Simulation summary

Q: What does PBE+D3(BJ) give for trigonal GaIn3Se3S (P3m1) (biaxially strained by -1.5% in the ordered crystal's own (0001) plane)?
A: The length of lattice vector a is 3.867 Å and the cell parameter along the c axis is 16.60 Å.

Q: What does PBEsol give for a neutral interstitial N atom in triclinic Sn3Cu2Au (P-1) (cell size N_atoms = 24)?
A: The DOS near EF (about ±0.4 eV) is 0.351 states/eV per atom.